Pt2CoSi in Fmmm
functional: v2-sregTM
electronic DOS in a window of about ±0.2 eV centered on the Fermi energy: 0.492 states/eV per atom
DOS spin polarization near EF: -30.64 %
largest on-site spin moment: 1.347 Bohr magnetons

Ag2Ti3 in I4/mmm
functional: PBEsol
electronic DOS in a window of about ±0.2 eV centered on the Fermi energy: 1.058 states/eV per atom
modulus of rigidity (Hill average): 44.43 GPa
Hill-averaged Young's modulus: 119.4 GPa
C11: 155.5 GPa
C12: 109.9 GPa
C13: 117.1 GPa